gas-phase dissociative ionization e⁻ + MoO(Me-amd) → Mo(Me-amd)⁺ + O + 2 e⁻, Me-amd: N,N'-dimethylacetamidinato; PBE0-D3(BJ)//ωB97X-D3(BJ) (remark: not checked against measurements); thermodynamic threshold (T = 0 K): 12.15 eV
gas-phase dissociative electron attachment e⁻ + ZrCp(NH2)2 → Zr(NH2)2 + Cp⁻; B2GP-PLYP-D3(BJ)//ωB97X-D3(BJ) (remark: not checked against measurements; a ground state's spin is unsure); thermodynamic threshold (T = 0 K): 2.95 eV
reaction CuI* + Al* → AlI* + Cu* on Al-terminated θ-CuAl2(001); harmonic transition-state theory on rev-vdW-DF2 (remark: this method missed its lab check on barriers; the surface itself rearranges; the saddle is only one stage's, and another may be higher; DFT didn't follow the whole path); common logarithm of the rate constant of the back reaction in s⁻¹ per site, at 300 °C and unit coverages: 13.1
4H-SiC, pair made of scandium incorporated on the silicon sublattice and a carbon self-interstitial (Sc_Si–Cᵢ), 4H polytype, charge -2, Cs symmetry, local vibrational mode: the 3rd highest of 3, in a phonon gap; RPBE at r²SCAN's lattice (remark: its lab check passed, but had no case like this); ω_harm: 650 cm⁻¹
anatase TiO2 with 4 Ga for Ti and 2 O vacancies in 8 formula units, lowest arrangement found, stress-free, space group P1; r²SCAN+rVV10 (remark: not checked against measurements; the anatase cell is probably only metastable; the anatase cell is partly reconstructed); smallest lattice constant: 3.371 Å; median cell edge length: 3.749 Å; longest lattice parameter: 10.041 Å; formula-unit volume: 31.72 Å^3; largest atomic shift from an ideal position: 1.45 Å
amorphous InGaZnO_x (In/Ga/Zn molar ratio 2/3/1), O atom (bonded to 2 In and 2 Zn; 3.19 Å from the defect) at an O vacancy holding two H (charge 0; as two H on metals; the missing O was bonded to 2 In, 1 Ga and 1 Zn; nearest metals In at 1.8 Å, Ga at 2.1 Å, Zn at 2.4 Å, In at 2.4 Å and In at 3.4 Å); r2SCAN (remark: such values missed their lab check; a learned potential made the glass); C_Q(¹⁷O): 1.56 MHz; asymmetry parameter η of the electric field gradient tensor: 0.43
amorphous In-Ga-Zn oxide (In:Ga:Zn = 2:1:2), Zn atom (bonded to 4 O; 2.76 Å from the defect) at interstitial H (charge +1; as a hydroxyl; nearest metals In at 2.6 Å, In at 2.7 Å, Zn at 2.7 Å, Zn at 2.8 Å and Zn at 3.0 Å); HSE06 on r²SCAN geometries (remark: such values missed their lab check; a learned potential made the glass); C_Q (e²qQ/h) of ⁶⁷Zn: -24.5 MHz
loss of one H atom from adsorbed Co(CH₂CHCH₂) to the surface, forming Co(CH₂CHCH)* and H*, on Si-terminated CoSi₂(111); rev-vdW-DF2; breaking C-H bond distance at the TS: 1.59 Å; imaginary frequency of the transition state (magnitude, rigid slab): 834 cm⁻¹; net Bader charge of the adsorbate at the transition state: -1.04 e; ZPE correction to the forward barrier: -0.16 eV
amorphous Ta2O5 with 4.7 OH per nm², reaction O-H* + MoCl5 → O-MoCl4* + HCl at a full inhibitor layer of (dimethylamino)trimethylsilane (bound by SiMe3(NMe2) + H* → SiC3H9* + C2H7N; 3.9 per nm²), 1.27 nm² cell, gas at 10 Pa; transition-state theory on optB88-vdW//r²SCAN+rVV10 (remark: not checked against measurements; a surface atom is drawn up, over an unknown barrier; from a constrained structure, not a true saddle; one patch of a glass that a learned potential made; the slab has a lower form; with estimated vibrations); log10 k_fwd (k_fwd in s⁻¹, adsorbed reactant) at 400 °C: -18.8
F-43m 3C-SiC with Al impurities filling 3.12% of the C sites (N_Al = 1.5×10²¹ cm⁻³), periodically repeated neutral dopants, lattice constants fixed at the undoped r2SCAN values, no SOC; TASK on r²SCAN geometries (remark: not checked against measurements); magnetic moment per dopant atom: 1 μ_B; magnetic moment of the aluminum atom: 0.15 μ_B; spin moment on the atoms adjacent to Al: 0.20 μ_B
Si₃N₄(0001) (β phase, NH₂: 6.0 nm⁻², NH: 6.0 nm⁻²), surface N atom (bonded to H and Si, and to Hf of the adsorbate; accepting an H bond from N; 0.1 Å above the adsorbate-free surface's top heavy atom) beside the adsorbed product of the step N-Hf(NH2)2(NEtMe)* + NH3 → N-Hf(NH2)3* + HNEtMe (earlier: Hf(NEtMe)4 binds at N-H and loses NEtMe as HNEtMe, then NH3 replaces the grafted group's NEtMe with NH2, releasing HNEtMe (twice)), adsorbate coverage of 0.67 per nm²; HSE06 ΔSCF on r²SCAN+rVV10 geometries (remark: its lab check passed, but had no case like this; the product may have lower forms); N 1s core-electron binding energy (CEBE) from the adsorbate-free substrate's vacuum level on a scale anchored to one measured line: 400.30 eV; XPS chemical shift of N 1s from the substrate component: -0.13 eV
Mg-doped monoclinic Hf₀.₅Zr₀.₅O₂ (P21/c) with Mg on 3.12% of cation sites and charge-compensating vacancies on 1.56% of O sites, film constrained in plane to the (001) net of the polar phase, biaxially strained by -2%, own lowest-energy orientation, alloy modeled by one Zr₁₆Hf₁₅MgO₆₃ SQS; LDA (remark: not checked against measurements); orientationally averaged static dielectric constant, clamped cell: 17.3; out-of-plane static dielectric constant (constant strain, long axis parallel to the film normal, twofold axis perpendicular to it): 14.8; average high-frequency dielectric constant ε∞: 5.11; smallest principal static relative permittivity, strain-clamped: 14.6; intermediate principal static dielectric constant (strain-clamped): 18.1; largest eigenvalue of the static dielectric tensor at fixed strain: 19.3
the gas-phase ion-pair formation e⁻ + SnEtCl2 → SnCl2⁻ + C2H5⁺ + e⁻; CCSD(T)//ωB97X-D3(BJ) (remark: not checked against measurements); thermodynamic threshold (T = 0 K): 7.36 eV
amorphous InGaZnO_x (In/Ga/Zn molar ratio 1/3/2), Ga atom (bonded to 4 O; 3.59 Å from the defect) at interstitial H (charge -1; as H on metal; nearest metals In at 1.8 Å, Zn at 2.0 Å, In at 2.8 Å, Ga at 2.9 Å and Zn at 3.2 Å); HSE06 on r²SCAN geometries (remark: such values missed their lab check; a learned potential made the glass; usually not the lowest form at this charge); ⁷¹Ga quadrupolar coupling constant C_Q: 9.9 MHz
interstitial H in amorphous In-Ga-O with an In/Ga atomic ratio of 3/1, q = +1, hydroxyl, d(O–In) = 2.13, 2.25 Å, d(O–Ga) = 2.20 Å, d(H···O) = 1.92 Å to the next O; r2SCAN (remark: a learned potential made the glass; this method's wavenumbers just missed their lab check); O-H stretching frequency in the harmonic approximation: 3553 cm⁻¹; d_O-H: 0.974 Å; net atomic charge of H from Bader analysis: 0.58 e
surface reaction Ta(NH₃)Cl₂* → TaCl₂* + NH₃* on the N termination of ε-phase TaN(10-11); RPBE//rev-vdW-DF2 (remark: the barrier may be too low, as DFT didn't follow the whole path); Ea from the adsorbed reactant: 0.48 eV
the gas-phase dissociation SiF3(OAc) → SiF3 + OAc; B2GP-PLYP-D3(BJ)//ωB97X-D3(BJ) (remark: not checked against measurements); ΔE_diss(0 K): 5.33 eV
bare a-Al₂O₃, reaction aniline → NHPh* + H* (by N-H scission), slab cell with a surface area of 1.11 nm²; HSE06-D3(BJ)//r²SCAN+rVV10 (remark: r2SCAN+rVV10 missed its lab check on barriers; one patch of a glass that a learned potential made); transition-state energy relative to the adsorbed state: 0.95 eV; transition-state energy referenced to the reactants at infinite separation: -0.92 eV
wurtzite AlN, N vacancy, defect charge of +1; r²SCAN + T-matrix (remark: not checked against measurements; the defect's scattering is probably a little low; a weak resonance can come from the cell's size; a lower structure may have been missed; this charge state may not be the stable one); phonon-scattering resonance frequency f_res: 5.2 THz
rutile GeO₂, pair made of arsenic incorporated on the germanium sublattice and a vacant oxygen site (As_Ge–Va_O), defect charge of +1; r2SCAN; partial charge q from Bader analysis of one O atom 2.8 Å away from the defect center, the higher in signed value of 2 types there: -1.22 e; mean QTAIM charge q(O) of 2 atoms 2.9 Å from the centre of the defect: -1.28 e; mean QTAIM charge q(O) of 2 atoms 3.3 Å from the centre of the defect: -1.27 e; Q_O (Bader, single atom at r = 3.6 Å from the defect centre): -1.27 e; Q_Ge (Bader, single atom at r = 3.7 Å from the defect centre): 2.58 e; Q_O (Bader, single atom at r = 4.5 Å from the defect centre): -1.31 e
zinc blende Si₀.₅Ge₀.₅, pair made of phosphorus incorporated on the silicon sublattice and hydrogen in an interstitial position (P_Si–Hᵢ), an ordered alloy, charge +1, spin 1/2, about C3v symmetry, nucleus: Si with 4 Ge at 2.38 to 2.40 Å, 6.57 Å from the atom with the most spin, mean of 3 alike; DD-PBE0 on HSE06 geometries (remark: this charge is never the stable one; rough, as it's sensitive to the k-mesh; the isotropic part lacks core polarization); ²⁹Si isotropic hyperfine coupling constant: -11.2 MHz; anisotropic ²⁹Si hyperfine constant b (A∥ = a + 2b): 0.24 MHz
[NbOF₅]2- in aqueous media, oct., spin mult. 1; ωB97M-V/SMD//B3LYP-D4 with no outer waters; smallest Nb–F Wiberg bond index (WBI): 0.39; WBI_max(Nb–F): 0.59; Nb–oxo bond order (Wiberg): 1.67
single Ga atom on suspended 1H-MoS₂ monolayer with a 21.8° 5-7 tilt grain boundary having S-S bonds; RPBE on r²SCAN+rVV10 geometries (remark: the same calculation in r2SCAN+rVV10 missed its lab check); binding energy at the global-minimum site with respect to the free atom, positive if bound: 1.84 eV; energy at the penetration transition state, referenced to the free atom: -0.36 eV; energy at the most stable site relative to an adatom on the pristine sheet: -1.08 eV; saddle-point energy for permeation through the sheet, relative to an adatom on the pristine sheet: 0.39 eV
MoO₂* → MoO* + O* on Si-terminated tetragonal MoSi₂(112) with 16.9 preadsorbed Si atoms/nm², lateral cell area: 1.24 nm²; RPBE//rev-vdW-DF2 (remark: the layer has a lower arrangement that the search missed; the barrier may be far too high, as the path may not begin at the reactant's lowest pose; the surface itself rearranges; counts from the reactant's rearranged layer; the clean surface was searched harder than the layer; no saddle was found on the path); highest energy along the proposed pathway minus the clean-surface value, both relative to the gas phase: 0.20 eV
amorphous InGaZnO_x (In/Ga/Zn molar ratio 1/1/2), O atom (bonded to 1 In and 2 Ga; 2.67 Å from the defect) at an O vacancy holding one H (charge -1; as H on metal; the missing O was bonded to 2 Ga and 1 Zn; nearest metals In at 1.8 Å, Zn at 2.1 Å, Ga at 2.7 Å, In at 3.0 Å and Ga at 3.1 Å); HSE06 on r²SCAN geometries (remark: such values missed their lab check; a learned potential made the glass; it may ionize in a larger cell; metals trap two of the electrons, and in HSE06 such forms are almost never as stable as charge +1); C_Q(¹⁷O): 6.03 MHz
isolated neutral Xe–Ba atom pair, lowest-energy state found, with respect to the isolated atoms; scalar-relativistic LDA (remark: not checked against measurements); two-body interaction energy at 2.4 Å separation: 3.573 eV; two-body interaction energy at 2.6 Å separation: 1.763 eV; two-body interaction energy at 2.8 Å separation: 0.847 eV; two-body interaction energy at 3 Å separation: 0.398 eV; two-body interaction energy at 3.25 Å separation: 0.149 eV; two-body interaction energy at 3.5 Å separation: 0.043 eV
clean (110)-oriented RuAl surface, C atom (in CO; bonded to O, and to Ru of the surface) of reacted Co(CO)3(NO) (split into C2CoNO3 (on Al and Ru) and CO (on Ru)), adsorbate coverage of 1.00 per nm²; RPBE ΔSCF on r²SCAN+rVV10 geometries (remark: its lab check passed, but had no case like this; other products may be lower); C 1s core-electron binding energy (CEBE) from EF on a scale anchored to one measured line: 285.49 eV
AlN:Gd (8.33 cat%), layered hexagonal structure with the layers fixed flat, on a wurtzite-phase (0001) template at -2% epitaxial strain, single quasirandom Al₄₄Gd₄N₄₈ supercell; r2SCAN (remark: not checked against measurements); film energy relative to the wurtzite-type film: 579.5 meV per formula unit
gas-phase dissociative electron attachment e⁻ + PCl2(NEt2) → PCl(NEt2) + Cl⁻; PBE0-D3(BJ)//ωB97X-D3(BJ) (remark: not checked against measurements); thermodynamic threshold (T = 0 K): -0.04 eV
breaking of the Si-Ge bond in a cluster model of SiGe, SiH(GeH₃)F-GeH₃, on reaction with HF₂⁻ in the aqueous phase, explicit solvation by 3 further H2O, 1 mol dm⁻³ etchant, by an associative mechanism; ωB97M-V/SMD//B3LYP-D4 (remark: this method missed its lab check; rough, as its top isn't a saddle; B3LYP-D4 and ωB97M-V disagree, so the saddle may be misplaced; ωB97M-V's barriers for Ge and SiGe are far above those from measured etch rates); maximum Gibbs energy rise from the reactants or any minimum to a later transition state at 25 °C: 46.0 kJ/mol; log10 of the reaction rate per bond in 1/s from the Eyring equation at 25 °C with 1 M etchant: 4.7; per-bond log_10(k_TST/L mol⁻¹ s⁻¹) at 25 °C in the dilute limit: 4.7
1,3-cyclohexadiene adsorbed on Rh(211), 1.78 nm² cell, chd: 1,3-cyclohexadiene; r²SCAN+rVV10//rev-vdW-DF2 (remark: not checked against measurements; the slab's lower magnetic state isn't used); E_ads per adsorbate at 0.6 nm⁻² (average, negative = bound): -3.31 eV; E_ads per adsorbate at 1.1 nm⁻² (average, negative = bound): -3.28 eV; E_ads per adsorbate at 1.7 nm⁻² (average, negative = bound): -3.24 eV; E_ads per adsorbate at 2.2 nm⁻² (average, negative = bound): -3.21 eV; E_ads per adsorbate at 3.4 nm⁻² (average, negative = bound): -2.28 eV
α-quartz SiO2 [P3221], Sn on Si's site next to interstitial H, charge +1, atom: Si with 4 O at 1.59 to 1.71 Å, 2.3 Å from the defect; r²SCAN ΔSCF (remark: such values missed their lab check; the frozen core may make Si's shifts 10 to 20% too large); change in silicon 2p binding energy from its perfect-crystal value: 1.45 eV; initial-state Si 2p binding-energy shift with respect to the pristine crystal: 1.49 eV; ΔEB(Si 2p) due to final-state effects (vs. the pristine host): -0.04 eV